HSE06 gives a substitutional Hg impurity at the Al site (Hg_Al) (site 1 of 2) in Al2Ga3N4P [Cm, No. 8] (1 in every 6 substituted) (remark: doubtful) a net spin magnetic moment per cell of 0.000 μB and a maximum spin magnetic moment on a single atom of 0.000 μB. r²SCAN predicts that a neutral Lu monovacancy (V_Lu) in LuBiO4 (lutetium bismuth oxide) [C2/c, No. 15] (calculated in a cell of 24 atoms) has a net spin magnetic moment per cell of 3 μB and a maximum spin magnetic moment on a single atom of 0.781 μB. r²SCAN gives a substitutional Sb impurity at the Cd site (Sb_Cd) (next to 3 S and 1 Se) in Cd3Mg3S2Se4 [P3m1, No. 156] (1 in every 12 substituted) a net spin magnetic moment per cell of 1 μB and a maximum spin magnetic moment on a single atom of 0.365 μB. PBEsol gives a neutral In monovacancy (V_In) (site 5 of 7) in GaIn7AsSb7 [P1, No. 1] (calculated in a cell of 48 atoms) (remark: doubtful: the moment doesn't fit the electron count, so bands are partly filled on this k-mesh) a net spin magnetic moment per cell of 0.536 μB and a maximum spin magnetic moment on a single atom of 0.057 μB.